DFT results

At the r2SCAN ΔSCF level, an In atom (with a share of the trapped electrons; neighbours O at 2.13, 2.14, 2.18 and 2.19 Å; nearest metal Ga at 2.66 Å; 2.27 Å from the defect) at an O vacancy holding one H (charge -1; as H on metal; the missing O was bonded to 1 In and 2 Ga; nearest metals Ga at 1.6 Å, Ga at 1.8 Å, In at 2.3 Å, Zn at 3.2 Å and Zn at 3.2 Å) in a-InGaZnO4 (low density, 4.75 g/cc) (remark: not checked against measurements; a learned potential made the glass; metals trap two of the electrons, and in HSE06 such forms are almost never as stable as charge +1; without the cell's charged background, about 0.2 eV higher per unit of positive charge) shows a core-level In 3d binding-energy shift (relative to its element's mean in the defect-free film) of -0.13 eV.